First-principles data

hexagonal Ga2S3, substitutional Se on the Ga site (SeGa) (site 1 of 2), substitution level 1/12 / PBEsol / M_tot per cell: 1 μB / highest spin magnetic moment among all atomic sites: 0.223 μB